Calculated properties

orthorhombic SrAu2In2 intermetallic (Pnma) / r2SCAN+rVV10 / shear modulus μ: 22 GPa / Young's modulus of elasticity: 59 GPa
TiHg (P4/mmm) / r2SCAN / shear modulus μ: 52 GPa / Young's modulus of elasticity: 136 GPa
rock-salt BaO (Fm-3m) / r2SCAN / shear modulus μ: 37 GPa / Young's modulus of elasticity: 96 GPa [measured: shear modulus 36 GPa (298 K)]
orthorhombic Sc7Ir2Te2 (scandium iridium telluride) (Imm2) / r2SCAN / shear modulus μ: 35 GPa / Young's modulus of elasticity: 93 GPa